Calculated properties

PBE run on Hf1 O8 Si2 Ti1 in No. 119, -2.4% (001) biaxial strain finished: lattice parameter a = 6.344 Å, cell parameter along the c axis = 6.079 Å, density = 5.573 g/cm^3, average nearest-neighbour interatomic distance = 1.694 Å, shortest Hf nearest-neighbour distance = 2.036 Å, distance from hafnium to the furthest atom in its first coordination sphere = 2.300 Å
r2SCAN run on Ru11Rh in Amm2, +2.4% biaxial strain in the (010) plane finished: lattice parameter a = 8.737 Å, length of lattice vector b = 2.666 Å, cell parameter along the c axis = 14.40 Å, density = 12.03 g/cm^3, average nearest-neighbour interatomic distance = 2.664 Å, shortest Rh nearest-neighbour distance = 2.666 Å
r2SCAN run on Ga1 In1 Se1 Te1 in No. 10, pressurized to 2 GPa finished: lattice parameter a = 7.040 Å, length of lattice vector b = 4.168 Å, cell parameter along the c axis = 10.12 Å, density = 6.564 g/cm^3, average nearest-neighbour interatomic distance = 2.861 Å, shortest Se nearest-neighbour distance = 2.835 Å
PBE run on Hf2 O9 Pb3 Ti1 in No. 123, pressurized to 12 GPa finished: lattice parameter a = 4.023 Å, cell parameter along the c axis = 11.97 Å, density = 10.03 g/cm^3, average nearest-neighbour interatomic distance = 2.143 Å, shortest O nearest-neighbour distance = 1.889 Å, distance from oxygen to the furthest atom in its first coordination sphere = 2.059 Å
rev-vdW-DF2 run on C (carbon) in No. 166, +0.8% (0001) biaxial strain finished: lattice parameter a = 2.485 Å, cell parameter along the c axis = 20.59 Å, density = 2.174 g/cm^3, average nearest-neighbour interatomic distance = 1.435 Å, shortest C nearest-neighbour distance = 1.435 Å, distance from carbon to the furthest atom in its first coordination sphere = 1.435 Å [experiment: unstrained C (lonsdaleite (hexagonal diamond), P63/mmc): density 3.51 g/cm³ (calculated density)]
PBEsol run on C2 Si1 Zr1 in No. 156 finished: lattice parameter a = 3.306 Å, cell parameter along the c axis = 16.64 Å, density = 4.534 g/cm^3, average nearest-neighbour interatomic distance = 1.989 Å
PBE+U run on F4 Ni1 O4 V3 in No. 40 finished: lattice parameter a = 12.34 Å, length of lattice vector b = 6.636 Å, cell parameter along the c axis = 6.679 Å
PBE run on Hf1 N5 Nb1 Ti3 in No. 160 finished: lattice parameter a = 3.074 Å, cell parameter along the c axis = 37.67 Å, density = 7.837 g/cm^3, average nearest-neighbour interatomic distance = 2.157 Å, shortest Hf nearest-neighbour distance = 2.215 Å, distance from hafnium to the furthest atom in its first coordination sphere = 2.219 Å
rVV10 run on Al2B2N3As in Pmm2, at 4 GPa finished: lattice parameter a = 3.020 Å, length of lattice vector b = 6.415 Å, cell parameter along the c axis = 5.306 Å, density = 3.110 g/cm^3, average nearest-neighbour interatomic distance = 1.689 Å, shortest As nearest-neighbour distance = 1.915 Å
r2SCAN run on KCrS2 (potassium chromium disulfide) in No. 166, -2.4% (0001) biaxial strain finished: lattice parameter a = 3.560 Å, cell parameter along the c axis = 21.57 Å, density = 3.265 g/cm^3, average nearest-neighbour interatomic distance = 2.592 Å, shortest K nearest-neighbour distance = 3.088 Å, distance from potassium to the furthest atom in its first coordination sphere = 3.088 Å [experiment: unstrained KCrS2 (CsCl2I type, R-3m): a = 3.618, c = 21.16 Å]
r2SCAN run on Ge1 Si2 Sn1 in No. 156, +0.8% (11-20) biaxial strain finished: lattice parameter a = 4.053 Å, cell parameter along the c axis = 13.66 Å, density = 4.260 g/cm^3, average nearest-neighbour interatomic distance = 2.475 Å, shortest Sn nearest-neighbour distance = 2.587 Å, distance from tin to the furthest atom in its first coordination sphere = 2.713 Å
r2SCAN run on H4 Na1 Rb3 in No. 47, ordered variant in Pmm2 finished: lattice parameter a = 3.985 Å, length of lattice vector b = 5.814 Å, cell parameter along the c axis = 8.225 Å, density = 2.470 g/cm^3, average nearest-neighbour interatomic distance = 2.771 Å